{"compound": "Ti4Ag3", "space_group": "I4/mmm", "system": "Hf substituting for Ti (site 1 of 2), 1 in 20", "method": "vdW-DF-cx", "D(E) averaged from about 0.4 eV below to about 0.4 eV above EF [states/eV per atom]": 0.668}